DFT results

Compound  Space group  Functional  Result
ordered BaCu3Ga0.5Al0.5  R-3m  DFT (r2SCAN)  magnitude of the Cu quadrupole coupling constant 15.7 MHz; maximum copper nuclear quadrupole resonance (NQR) frequency 8.83 MHz; electric field gradient Vzz at Ga -4.24 ×10²¹ V/m²; electric field gradient asymmetry η at the gallium nucleus 0.00; magnitude of the Ga quadrupole coupling constant 17.5 MHz; maximum gallium nuclear quadrupole resonance (NQR) frequency 8.77 MHz
CeCo12B6  R-3m  DFT (r2SCAN)  electric field gradient Vzz at B 0.66 ×10²¹ V/m²; electric field gradient asymmetry η at the boron nucleus 0.73; magnitude of the B quadrupole coupling constant 0.650 MHz; maximum boron nuclear quadrupole resonance (NQR) frequency 0.352 MHz